{"compound": "NaAg3S2", "space_group": "Fd-3m", "method": "DFT (r2SCAN)", "magnetization M [μB per atom]": 0.00}
{"compound": "tavorite-type LiTiO(PO4)", "method": "DFT (r2SCAN)", "electronic part of the relative permittivity at the r²SCAN level": 3.69}
{"compound": "TlBiO2", "space_group": "I-4m2", "method": "r2SCAN+rVV10", "magnetization M [μB per atom]": 0.00}
{"compound": "Th2Ni2In", "space_group": "P4/mbm", "system": "(201) surface, no spin", "method": "r2SCAN+rVV10", "E_vac − EF [eV]": 3.39}